crystal; space group; system; functional; remark; result
Si2GeO6; C222; +1.2% (100) biaxial strain; rigid-ion Morse (force field); -; "energy relative to the unstrained structure 2.557 meV/atom; average in-plane stress (tensile positive) 2.305 GPa"
ordered PdGe0.5Si0.5; Pmn2_1; -; PBE; -; enthalpy of formation -0.49 eV/atom
CuNa2F4; P2_1/c; +2% [010] uniaxial strain; SevenNet-l3i5 (machine-learned potential); -; "energy relative to the unstrained structure 0.661 meV/atom; uniaxial normal stress (compression negative) 0.839 GPa"
ordered Ta1.5Nb1.5Pb; Pmm2; -; PBE; -; density of electronic states g(E) within roughly 0.2 eV on either side of the Fermi level 1.194 states/eV per atom
BiK6SbO8; P2; -; PBEsol; doubtful; hole conductivity effective mass (directional harmonic mean) 4.275 m₀
B2 W0.5Mo0.5; Pm-3m; -1.5% [111] uniaxial strain; PBEsol; -; "density of electronic states g(E) within roughly 0.2 eV on either side of the Fermi level 0.534 states/eV per atom; energy relative to the unstrained structure 3.886 meV/atom; uniaxial normal stress (compression negative) -5.491 GPa"
SnVMo2S8; P-6m2; -; PBE+D3(BJ); -; volume 18.2 Å^3/atom
V3MnLi2O8; R3m; 2 GPa; PBE; -; maximum site-projected spin moment 4.114 μB
ordered GeS0.25Se0.25Te0.5; Pm; -2% (001) biaxial strain; HSE06@PBE; -; theoretical smallest direct gap 0.868 eV
ZrTi3Si3Ge; Pm; -; r2SCAN+rVV10; -; density of electronic states g(E) within roughly 0.2 eV on either side of the Fermi level 0.272 states/eV per atom
Pt2LaSi2; I4/mmm; -; PBE; -; volume 18.6 Å^3/atom
Cu2SnAg; P-6m2; -; RPBE; -; theoretical band gap E_g 0.00 eV